Simulation summary

Task: estimate the r²SCAN result for marcasite FeS2.
Answer: density 4.93 g/cm³, energy above competing phases -94 meV/atom and cohesive energy 4.04 eV/atom
In experiments on it, the density is 4.9 g/cm³ (marcasite, specific gravity) and the cohesive energy is 3.92 eV per atom (marcasite).